Calculations on CC(CF3)O on the (100) surface of iridium with rev-vdW-DF2 yield a smallest bond length between C of the adsorbate and Ir of the surface of 1.94 angstrom, a smallest bond length between O of the adsorbate and Ir of the surface of 2.04 angstrom, a longest C-C bond length in the adsorbate of 1.53 angstrom, an intramolecular C–O bond length of the adsorbed species of 1.34 angstrom and an intramolecular C–F bond length of the adsorbed species of 1.35 angstrom.